Computed values

When rhombohedral ordered Zr0.5Ti0.5N in R-3m is calculated with PBE, the average DOS within approximately ±0.2 eV of the Fermi level is 0.408 states/eV per atom.

We ran PBEsol on LaNiBP in P4/nmm and found that its average DOS within approximately ±0.2 eV of the Fermi level is 0.346 states/eV per atom, its Hill-averaged shear modulus G_H is 49.43 GPa, its Hill Young's modulus E_H is 129.8 GPa, its elastic stiffness constant C11 is 210.4 GPa, its elastic stiffness constant C12 is 98.32 GPa and its elastic stiffness constant C13 is 49.86 GPa.

We ran PBEsol on LaNiSi in I41md and found that its average DOS within approximately ±0.2 eV of the Fermi level is 0.744 states/eV per atom.

We ran LDA on the (110) surface of B2 MgAu in Pm-3m (4.6 Å film) and found that its average DOS within approximately ±0.2 eV of the Fermi level is 0.438 states/eV per atom.

When the (111) face of fcc palladium (9.0 Å film) is calculated with PBE, the average DOS within approximately ±0.2 eV of the Fermi level is 2.357 states/eV per atom.

When a (110) film of Li2AgPb (about 9 Å thick) is calculated with PBEsol, the average DOS within approximately ±0.2 eV of the Fermi level is 0.386 states/eV per atom.

We ran LDA on the (100) face of C49 titanium disilicide in Cmcm (3.5 Å film) and found that its average DOS within approximately ±0.2 eV of the Fermi level is 1.230 states/eV per atom.

We ran PBE on the (11-20) surface of MnNiAl in P63/mmc (4.1 Å film) and found that its average DOS within approximately ±0.2 eV of the Fermi level is 1.034 states/eV per atom, its spin polarisation near the Fermi level is -35.87 % and its maximum site-projected spin moment is 3.326 μ_B.

When the (110) surface of CoPtAl2 in P4/mmm (6.4 Å film) is calculated with r2SCAN, the average DOS within approximately ±0.2 eV of the Fermi level is 0.388 states/eV per atom, the spin polarisation near the Fermi level is -10.61 % and the maximum site-projected spin moment is 1.129 μ_B.

When the (010) surface of C54 TiGe2 in Fddd (6.4 Å film) is calculated with PBE, the average DOS within approximately ±0.2 eV of the Fermi level is 0.508 states/eV per atom.

When tetragonal NiLa2S4 in I4/mmm is calculated with PBE, the average DOS within approximately ±0.2 eV of the Fermi level is 0.726 states/eV per atom, the spin polarisation near the Fermi level is -49.89 %, the Hill-averaged shear modulus G_H is 14.66 GPa, the Hill Young's modulus E_H is 40.87 GPa, the elastic stiffness constant C11 is 85.34 GPa and the elastic stiffness constant C12 is 75.29 GPa.

We ran PBE on a (0001) film of Mg3Au (about 13 Å thick, with Hg for the outermost Mg) and found that its average DOS within approximately ±0.2 eV of the Fermi level is 0.429 states/eV per atom.

When the (110) surface of VPtSi in F-43m (4.1 Å film) is calculated with LDA (remark: doubtful), the average DOS within approximately ±0.2 eV of the Fermi level is 0.548 states/eV per atom and the spin polarisation near the Fermi level is 27.80 %.

When a two-dimensional crystal of tetragonal Ti2CTe2 in I4/mmm (3 layers) is calculated with rev-vdW-DF2, the average DOS within approximately ±0.2 eV of the Fermi level is 0.807 states/eV per atom.

When the (100) face of tetragonal Sn5Li2 in P4/mbm (10.2 Å film) is calculated with vdW-DF-cx, the average DOS within approximately ±0.2 eV of the Fermi level is 0.424 states/eV per atom.

When a thin film exposing the (110) face of iron monoaluminide (FeAl) (about 8 Å thick, with Sn for the outermost Al) is calculated with LDA, the average DOS within approximately ±0.2 eV of the Fermi level is 1.051 states/eV per atom, the spin polarisation near the Fermi level is -45.95 % and the maximum site-projected spin moment is 2.192 μ_B.

We ran LDA on the (110) face of cubic ZnMn in Pm-3m (10.4 Å film) and found that its average DOS within approximately ±0.2 eV of the Fermi level is 0.791 states/eV per atom, its spin polarisation near the Fermi level is -48.44 % and its maximum site-projected spin moment is 3.675 μ_B.

When the (110) face of vacancy-ordered double perovskite cesium hexachlorotungstate(IV) (3.6 Å film) is calculated with PBEsol, the average DOS within approximately ±0.2 eV of the Fermi level is 1.737 states/eV per atom.

We ran PBEsol on a thin film exposing the (001) face of CuAsS (about 11 Å thick) and found that its average DOS within approximately ±0.2 eV of the Fermi level is 0.421 states/eV per atom.

When the (100) face of monoclinic Au5Li2 in C2/m (9.4 Å film) is calculated with PW91 (remark: doubtful), the average DOS within approximately ±0.2 eV of the Fermi level is 0.263 states/eV per atom.

We ran PBE on a thin film exposing the (111) face of ZnAg3 (about 9 Å thick) (remark: doubtful) and found that its average DOS within approximately ±0.2 eV of the Fermi level is 0.342 states/eV per atom.

We ran r2SCAN on the (010) face of monoclinic ordered Ta0.5Nb0.5Al3 in C2/m (3.9 Å film) and found that its average DOS within approximately ±0.2 eV of the Fermi level is 0.793 states/eV per atom.

When the (11-20) surface of Nb2BP in P63/mmc (8.4 Å film) is calculated with PBE, the average DOS within approximately ±0.2 eV of the Fermi level is 0.593 states/eV per atom.

When orthorhombic TaTiSi4 in F222 is calculated with PBE, the average DOS within approximately ±0.2 eV of the Fermi level is 0.247 states/eV per atom.

We ran PBEsol+SOC on a thin film exposing the (0001) face of titanium (Ti) (about 12 Å thick) and found that its average DOS within approximately ±0.2 eV of the Fermi level is 1.440 states/eV per atom.

We ran PBE+D3(BJ) on a sheet of YInCl2 in R3m (1 layer) and found that its average DOS within approximately ±0.2 eV of the Fermi level is 0.959 states/eV per atom.

We ran WC on the (001) face of tetragonal AgMg2 in I4/mmm (15.1 Å film) (remark: doubtful: the k-mesh, or the interpolation on it, may be too coarse) and found that its average DOS within approximately ±0.2 eV of the Fermi level is 0.263 states/eV per atom.

We ran PBEsol on the (100) face of monoclinic ordered TiGe0.5Si1.5 in C2 (8.4 Å film) and found that its average DOS within approximately ±0.2 eV of the Fermi level is 0.482 states/eV per atom.

We ran PBE on the (11-20) face of rhombohedral NbZrC2 in R-3m (4.9 Å film) and found that its average DOS within approximately ±0.2 eV of the Fermi level is 0.549 states/eV per atom.

When the (100) face of tetragonal MnYSi in P4/nmm (5.8 Å film) is calculated with PBEsol, the average DOS within approximately ±0.2 eV of the Fermi level is 0.924 states/eV per atom, the spin polarisation near the Fermi level is 15.26 % and the maximum site-projected spin moment is 2.232 μ_B.

When CrFe2 in P-3m1 is calculated with r2SCAN (remark: doubtful), the average DOS within approximately ±0.2 eV of the Fermi level is 0.754 states/eV per atom, the average Fermi velocity is 3.724 10⁵ m/s, the spin polarisation near the Fermi level is 34.95 % and the maximum site-projected spin moment is 2.419 μ_B.

When the (001) face of orthorhombic Ag2Mg in Immm (13.3 Å film) is calculated with PBE+SOC, the average DOS within approximately ±0.2 eV of the Fermi level is 0.287 states/eV per atom.